[ωB97M-V/SMD//B3LYP-D4] HCl-mediated oxidation of the Si-H linkage of cluster SiH(GeH3)2-H (SiGe model) by H2O2 in H2O, concerted oxidation pathway, 3 extra explicit waters, 1 mol L⁻¹ pre-associated etchant (remark: this method missed its lab check; probably too high, as this functional overestimates saddles with a long O-O bond): electronic energy of the transition state relative to the separated reactants (Si-O forms, H-O forms, Si-H breaks, O-O breaks and H transfer) = 98.9 kJ/mol
[ωB97M-V/SMD//B3LYP-D4] aqueous reaction of the OH⁻ ion with NbO(OH)2-NHNbO(OH)2 (a model cluster for the oxidised surface of niobium nitride) that breaks the Nb–N bond, hydrolysis reaction, 3 additional explicit waters, etchant concentration 1 mol/L (remark: this method missed its lab check; includes the metal's uptake of water; the metal may hold too few waters; forms with a further bridge, which can be much lower, were left out): electronic barrier to Nb–N bond scission measured from the separated reactants = -184.3 kJ mol⁻¹, electronic energy change from the isolated reactants to the product complex = -257.3 kJ mol⁻¹
[ωB97M-V/SMD//B3LYP-D4] aqueous oxidation of the Si-H bond of SiH-H on an edge of a ten-atom cage cut from silicon and capped with H, as on a (100) face (a cluster model of silicon) by H2SO5, concerted oxidation pathway, 3 extra explicit waters, 1 mol L⁻¹ pre-associated etchant (remark: this method missed its lab check; probably too high, as this functional overestimates saddles with a long O-O bond): electronic energy of the transition state relative to the separated reactants (Si-O forms, H-O forms, Si-H breaks, O-O breaks and H transfer) = 96.4 kJ/mol